Computed values

layered perovskite Li₂La₂Ti₃O₁₀, +1.5% equibiaxial strain in (110) / AM05 / computed band gap E_g 2.1 eV; vs measured: unstrained Li2La2Ti3O10 (I4/mmm): band gap 3.64 eV (powder)
Re4S5Te3 (Pm) / PBE+D3(BJ) / formation enthalpy -0.2 eV per atom
ZrTaSi4 (F222) / PBEsol / D(E) averaged from about 0.2 eV below to about 0.2 eV above E_F 0.219 states/eV per atom
Mn₂Fe₅NiB₄ (Pm) / LDA / average Ni-site bond length (15 nearest neighbors) 2.430 angstrom
MnHfO3 (Pnma) / PBE+U / V/N 12 Å³/atom
Sr₂HfSnO₆ (P4/m) / B3LYP / computed band gap E_g 5.5 eV
Au₄SSe (Amm2) / PBE0 / computed minimum direct band gap 1.713 eV
Sc₂GaAlO₆ (P-6m2), -3% (0001) biaxial strain, out-of-plane dimension fixed / HSE06 / computed minimum direct band gap 5.801 eV